Simulation summary

[optB86b-vdW] a bilayer of ZrSSe (S-Zr-Se from the bottom) on SnS2 in AbC CbA stacking, sites lettered from the bottom, anions in capitals, strained to a common lattice (remark: not checked against measurements; sensitive to the choice of valence shells): ΔE vs. AbC AcB stacking = 63.76 meV per unit cell, interlayer distance between facing atomic planes = 3.545 Å